Computed values

Task: estimate the band alignment (HSE06, as a correction to r2SCAN+rVV10) result for the (1 1 0) facet of Mg3CdTe4 (space group I-42m) (atoms: as cut, against: water).
Answer: energy difference EC − E(H⁺/H₂) at pH 7 (HSE06, vacuum scale) 1.60 eV, VBM offset below the O₂/H₂O redox level at pH 7 (HSE06) 0.17 eV and lesser of the available HER and OER overpotentials in neutral water at the HSE06 level 0.17 eV